Computed values

Formula; Space group; Functional; Result
Sc3Au3Sb4; I-43d; DFT-r2SCAN; "quadrupole coupling size (Au) 27.5 MHz; highest NQR line (Au) 13.8 MHz"
Cs2IrO2F4; C2/m; DFT-r2SCAN; "quadrupole coupling size (Ir) 1011 MHz; highest NQR line (Ir) 574 MHz"
La2Rh4AuGe3; P-4m2; DFT-r2SCAN; "quadrupole coupling size (Au) 15.5 MHz; highest NQR line (Au) 7.76 MHz"
ScIr2Zn; P4/mmm; DFT-r2SCAN; "quadrupole coupling size (Ir) 65.5 MHz; highest NQR line (Ir) 32.8 MHz"
NbRuRhIr; Pmmm; DFT-r2SCAN; "quadrupole coupling size (Ru) 19.6 MHz; highest NQR line (Ru) 5.56 MHz; field gradient Vzz (Ir) -3.74 ×10²¹ V/m²; field gradient's asymmetry (Ir) 0.20"
NbAuGa2; P4/mmm; DFT-r2SCAN; "quadrupole coupling size (Au) 338 MHz; highest NQR line (Au) 169 MHz"
NiAu2Zn2; C2/m; DFT-r2SCAN; "quadrupole coupling size (Au) 83.6 MHz; highest NQR line (Au) 42.0 MHz"
Pd2AuZn3; P4/mmm; DFT-r2SCAN; "quadrupole coupling size (Au) 103 MHz; highest NQR line (Au) 51.3 MHz"
BaLaSn2; Cmcm; DFT-r2SCAN; "quadrupole coupling size (La) 40.4 MHz; highest NQR line (La) 8.41 MHz; field gradient Vzz (Sn) -16.7 ×10²¹ V/m²; field gradient's asymmetry (Sn) 0.71"
Y3GeN; Cmcm; DFT-r2SCAN; "quadrupole coupling size (N) 0.388 MHz; highest NQR line (N) 0.375 MHz"
BaAuInAl2; I4mm; DFT-r2SCAN; "quadrupole coupling size (Au) 50.9 MHz; highest NQR line (Au) 25.5 MHz"
Na2Li3AuO4; C2/m; DFT-r2SCAN; "quadrupole coupling size (Au) 377 MHz; highest NQR line (Au) 189 MHz"
RbHgICl2; Pmmn; r2SCAN+rVV10; "quadrupole coupling size (Hg) 399 MHz; highest NQR line (Hg) 213 MHz"
LaAg3Au; I4mm; DFT-r2SCAN; "quadrupole coupling size (Au) 363 MHz; highest NQR line (Au) 181 MHz"
CsAuF6; R-3; DFT-r2SCAN; "quadrupole coupling size (Au) 6.43 MHz; highest NQR line (Au) 3.22 MHz"
Sr6ZnN; C2/m; r2SCAN+rVV10; "quadrupole coupling size (N) 0.145 MHz; highest NQR line (N) 0.138 MHz"